Calculated properties

## rhombohedral Ga2PCl (R3m)
PBE results
effective mass of electrons: 0.25 mₑ

## monoclinic GeSi2O6 (C2), +1.2% uniaxial strain along [001]
rigid-ion Morse (force field) results
volume: 13.9 A^3/atom